[rev-vdW-DF2] reaction ZrBr3* → ZrBr2* + Br* on Si-terminated ZrSi2(021) (axes c < a < b): length of the breaking Zr-Br bond in the transition state = 3.55 angstrom, magnitude of the imaginary frequency at the transition state in the rigid-slab approximation = 71 1/cm, net Bader charge of the adsorbate at the transition state = -0.21 e, zero-point energy correction to the forward activation energy = -0.01 eV